Calculated properties

At the AM05 level, YScSi₂O₇ (space group C2/c) (C2-type order, 33% pairs of dissimilar atoms) (remark: doubtful: it includes the strain energy of another functional's geometry) shows a relative energy vs. the C2 ordering with 100% heteroatomic pairs of 18.53 meV/atom.